compound  symmetry  system  theory  remark  result  experiment
hafnium orthosilicate (HfSiO₄)  #141  Hf vacancy (V_Hf)  r2SCAN with HSE06 band edges  -  transition level above valence band (-3/-4) 2.52 eV; transition level below conduction band (-3/-4) 4.72 eV  -
AgZnPS4  Pna21  interstitial H  DD-RSH-CAM  further charges may be stable  transition level above valence band (+1/-1) 2.35 eV; transition level below conduction band (+1/-1) 1.58 eV  -
lanthanum hexaboride (LaB₆)  #221  (111) facet, 3 B termination above La  r2SCAN  -  work function 3.81 eV  work function 2.9 eV (single crystal, (111) face, thermionic and retarding methods)
ordered SiSe₀.₅S₁.₅  #8  Ni atom occupying a Si lattice site (Ni_Si)  r2SCAN+rVV10 with HSE06 band edges  -  transition level above valence band (+1/0) 0.15 eV; transition level below conduction band (+1/0) 3.34 eV; transition level above valence band (0/-1) 1.49 eV; transition level below conduction band (0/-1) 2.00 eV; transition level above valence band (-1/-2) 2.69 eV; transition level below conduction band (-1/-2) 0.80 eV  -
Ca₃MgTe₄  #123  (110) facet, Ca₃MgTe₄ termination above Ca₃MgTe₄, from the bulk band edges  HSE06  -  ionization energy 4.86 eV  -
Sc4PdPt2  R-3m  (01-12) surface, ending in half a plane of Pd over 2 Sc  r2SCAN  -  outer atoms move out from slab middle (Pd) -0.38 Å  -
Zr2N2S  P-3m1  (0001) surface, ending in half a plane of S over Zr  r2SCAN  -  tensile surface stress averaged over directions -0.6 N/m  -
AlICl6  P21  Al vacancy, in equilibrium with the phases into which the crystal would decompose  r2SCAN+rVV10 with HSE06 band edges  -  formation energy with Fermi level in mid gap 0.22 eV  -
Ca₄P₂Te  #122  (100) facet, a half-occupied layer of Te termination above 2 Ca, from the bulk band edges  HSE06  -  electron affinity 2.00 eV  -
Cr₃O₁₆P₄  #66  -  r2SCAN+U+rVV10  -  exfoliation energy 9.9 meV/Å²; exfoliation energy 14 meV/atom; exfoliation energy from a better stacking 11.5 meV/Å²; layer states at Fermi level 0.29 per eV per atom  -
NiRhSn₂Sr  #129  neutral Sr vacancy (V_Sr), Sr-rich regime  r2SCAN  -  unrelaxed formation energy 3.64 eV; change of net moment 0.0 μB  -
CuDy₂O₁₄S₂Te₂  #2  (001) facet, Dy termination above O  r2SCAN  -  outer atoms move out from slab middle (Dy) -0.48 Å  -